Calculations on a neutral F self-interstitial in monoclinic ScMnF5 (space group C2/c) (28-atom cell) with optPBE-vdW yield a net spin moment of the cell of 19 μB and a largest spin moment on one atom of 4.400 μB.
Calculations on Zn substituting for Zr in ZrSiO4 (space group I41/amd) (1 in 6) with BEEF-vdW (remark: doubtful: the moment doesn't fit the electron count, so bands are partly filled on this k-mesh) yield a net spin moment of the cell of 1.786 μB and a largest spin moment on one atom of 0.152 μB.
Calculations on N replacing O (site 1 of 4) in orthorhombic MgZn3O4 (space group Pmc2_1) (12.5% N) with PBEsol (remark: doubtful: the moment doesn't fit the electron count, so bands are partly filled on this k-mesh) yield a net spin moment of the cell of 0.750 μB and a largest spin moment on one atom of 0.324 μB.
Calculations on a neutral Al interstitial in MgAl2Se4 (space group I-4) (35-atom cell) with TASK yield a net spin moment of the cell of 1 μB and a largest spin moment on one atom of 0.203 μB.